r²SCAN+D3(BJ) run on SrMgTi2O6 (Fm-3m) (remark: doubtful: the cell and its end members may not have kept one structure) finished: excess enthalpy over a mechanical mixture of Pm-3m SrTiO3 and Pm-3m MgTiO3 = 8.237 meV/atom